First-principles data

Crystal	Space group	System	Functional	Shortest interatomic distance from Si in the bulk crystal (charge state -1) [Å]	q_Löwdin(Si), bulk, defect charge -1 [e]
GaAs	F-43m	substitutional Si on the As site at the Ga-core 30° Shockley partial, Burgers vector 1/6⟨112⟩, line along ⟨110⟩, glide plane (111), core structure: glide set, with its core atoms paired along the line, one defect per 16.0 Å of line	r2SCAN	2.37	-0.07